1. BiSb$_{5}$Te$_{6}$ in P3m1, +2.4% biaxial strain in the (0001) plane, other dimensions held: PET-OMAD-S+D3(BJ) (machine-learned potential) strain energy 10.02 meV per atom, mean in-plane stress (negative in compression) 2.089 GPa
2. Al$_{5}$NP$_{4}$ in Imm2, -1.6% uniaxial strain along [010]: GFN1-xTB (tight binding) strain energy 1.699 meV per atom, uniaxial stress (tension positive) -1.745 GPa
3. Mn3NiN in Pm-3m, -0.75% uniaxial strain along [001]: SevenNet-l3i5 (machine-learned potential) strain energy 0.230 meV per atom, uniaxial stress (tension positive) -0.890 GPa
4. BaCoOSe in Cmcm, -1.2% biaxial strain in the (001) plane: PET-OMat-S (machine-learned potential) strain energy 2.498 meV per atom, mean in-plane stress (negative in compression) -1.538 GPa
5. CaCu$_{2}$O$_{2}$ in I4$_{1}$/amd, -0.8% uniaxial strain along [110]: MACE-MPA-0 (machine-learned potential) strain energy 0.165 meV per atom, uniaxial stress (tension positive) -0.492 GPa
6. In$_{4}$Te$_{2}$SeS in P3m1, -1% biaxial strain in the (0001) plane: CHGNet 0.3.0+D3(BJ) (machine-learned potential) (remark: doubtful: it relaxed to a cell whose proportions differ from the given one's by over 8%) strain energy 0.501 meV per atom, mean in-plane stress (negative in compression) -0.263 GPa
7. Cu2CdSnO4 in C2/m, -3.6% biaxial strain in the (100) plane: PBE+D3 strain energy 19.42 meV per atom, mean in-plane stress (negative in compression) -6.325 GPa
8. Cd5S4Se in R3m, -1.6% biaxial strain in the (10-10) plane: PBEsol strain energy 3.562 meV per atom, mean in-plane stress (negative in compression) -1.264 GPa